| Crystal | System | Functional | Remark | Result |
|---|---|---|---|---|
| gaseous InCl2(NEt2)⁺ | doublet, cation of: dichloro(diethylamido)indium | ωB97X-D3(BJ) | the ion is at best metastable | indium–chlorine distance (centre to ligand) 2.253 angstrom; r(In-N) 2.162 angstrom; Cl–In–Cl interatomic angle 139 °; smallest angle between In–Cl and In–N bonds at the same In atom 110 °; largest ∠Cl–In–N 111 ° |
| gaseous InCl2(NH2)⁺ | doublet, cation of: amidodichloroindium | ωB97X-D3(BJ) | - | indium–chlorine distance (centre to ligand) 2.231 angstrom; r(In-N) 2.255 angstrom; Cl–In–Cl interatomic angle 152 °; Cl–In–N angle 104 ° |
| gaseous InCl2I⁻ | doublet, anion of: dichloroiodoindium | ωB97X-D3(BJ) | - | indium–chlorine distance (centre to ligand) 2.428 angstrom; r(In-I) 2.747 angstrom; Cl–In–Cl interatomic angle 106 °; Cl–In–I angle 108 ° |
| gaseous InCl(OH) | name: chloro(hydroxo)indium | ωB97X-D3(BJ) | - | r(In-Cl) 2.339 angstrom; r(In-O) 1.997 angstrom; Cl–In–O angle 115 ° |